Crystal; Space group; Functional; Mass density [g/cm3]; Mean nearest-neighbour distance [Å]; a-axis lattice constant [Å]; Average Mo-site bond length (8 nearest neighbors) [Å]
MoCoNi₂; F4̄3m; DFT-PBE; 9.446; 2.496; 5.764; 2.496